First-principles data

Crystal & Symmetry & Theory & Average volume per atom [Å³ per atom] \\
\hline
monoclinic P6 Pr2 Sr3 U1 & C2/m & r2SCAN+rVV10 & 26.6 \\